CsBr in Pm-3m, in the TlBr lattice
functional: PBE0
calculated minimum direct band gap: 7.261 eV
expt.: unstrained CsBr (CsCl type, Pm-3m): band gap 7.3 eV (mostly low-temperature values)